| crystal | symmetry | theory | remark | energy of mixing from GaAlSb2 and GaAlP2 in the R3m structure [meV/atom] |
|---|---|---|---|---|
| monoclinic Ga2Al2Sb3P | Pm | PBEsol+D3(BJ) | doubtful: it includes the strain energy of another functional's geometry | 36.01 |